Calculated properties

Formula & Symmetry & Functional & Minimum optical phonon frequency ω$_{min}$ at the Γ point (imaginary modes negative) [cm^-1] & Directionally averaged lattice thermal conductivity κ$_{L}$ at room temperature [W/m-K] & Lattice contribution to the thermal conductivity normal to the c axis at room temperature [W/m-K] & c-axis lattice thermal conductivity at room temperature [W/m-K] & Tr(κ$_{L}$)/3 at room temperature with zero isotopic mass variance [W/m-K] \\
\hline
AsBO$_{3}$Sr$_{3}$ & P6$_{3}$/mmc, hexagonal & PET-OMAD-S+D3(BJ) (machine-learned potential) & 62.77 & 2.970 & 3.113 & 2.685 & 2.996 \\